Calculated properties

Q: What does vdW-DF-C09 give for Y2Bi4O9 (space group C2/m)?
A: The theoretical minimum direct band gap is 1.253 eV.

Task: estimate the PBEsol result for rhombohedral ZnCa2SeO6 (space group R-3).
Answer: theoretical density 4.864 g/cm³, average nearest-neighbour interatomic distance 1.943 Å, lattice parameter a 5.435 Å, c lattice constant 12.83 Å and average of the 6 shortest interatomic distances from the Se site 1.818 Å